Simulation summary

- amorphous InGaZnO₄ (a-InGaZnO₄), Ga atom (bonded to 4 O; 2.96 Å from the defect) at an O vacancy (charge +2; the missing O was bonded to 2 In and 1 Zn; nearest metals In at 2.2 Å, Ga at 2.4 Å, Zn at 2.7 Å, Ga at 3.0 Å and In at 3.0 Å): HSE06 on r2SCAN geometries (remark: such values missed their lab check; a learned potential made the glass) quadrupole interaction constant C_Q of the ⁷¹Ga nucleus 7.5 MHz